Computed values

interface of SiGe (Ge fraction 0.65625) with Si, strained to Si (001)
functional: HSE06 + SOC
conduction-band edge of the second layer above that of the first layer: -0.234 eV
valence-band edge of the first layer above that of the second layer: 0.688 eV
computed energy gap of the first layer: 0.668 eV
computed energy gap of the second layer: 1.12 eV

interface of PbZr₀.₅Ti₀.₅O₃ with LaScO₃, strained to KNbO₃ (001)
functional: a dielectric-dependent hybrid + SOC
remark: this method failed a lab check: barrier for electrons
conduction-band edge of the second layer above that of the first layer: 2.10 eV

interface of AlAsP (P fraction 0.6875) with GaAsP (P fraction 0.6875), strained to GaAs₀.₉₃₇₅Sb₀.₀₆₂₅ (001)
functional: HSE06 + SOC
conduction-band edge of the second layer above that of the first layer: 0.357 eV
valence-band edge of the first layer above that of the second layer: -0.613 eV
computed energy gap of the first layer: 1.83 eV
computed energy gap of the second layer: 1.57 eV

interface of β-(Al0.625Ga0.375)2O3 with β-(Al0.25Ga0.75)2O3, strained to β-(Al0.25Ga0.75)2O3 (001)
functional: a dielectric-dependent hybrid + SOC
conduction-band edge of the second layer above that of the first layer: -0.762 eV
computed energy gap of the first layer: 6.49 eV
computed energy gap of the second layer: 5.55 eV

interface of GaSb with In₀.₆₂₅Ga₀.₃₇₅As₀.₈₁₂₅Sb₀.₁₈₇₅, strained to GaSb (001)
functional: HSE06 + SOC
conduction-band edge of the second layer above that of the first layer: -0.797 eV
valence-band edge of the first layer above that of the second layer: 0.331 eV
computed energy gap of the first layer: 0.589 eV
computed energy gap of the second layer: 0.123 eV

PbTiO3/K0.5Na0.5NbO3 on KSbO3(001)
functional: a dielectric-dependent hybrid + SOC
remark: this method failed a lab check: barrier for electrons
conduction-band edge of the second layer above that of the first layer: -0.419 eV

interface of YLuO₃ with PbZr₀.₇₅Ti₀.₂₅O₃, strained to CaZrO₃ (001)
functional: a dielectric-dependent hybrid + SOC
remark: this method failed a lab check: barrier for electrons
conduction-band edge of the second layer above that of the first layer: -2.86 eV

interface of PbTiO₃ with Ba₀.₅Pb₀.₅TiO₃, strained to Ba₀.₅Pb₀.₅TiO₃ (001)
functional: a dielectric-dependent hybrid + SOC
remark: this method failed a lab check: barrier for electrons
conduction-band edge of the second layer above that of the first layer: -0.0347 eV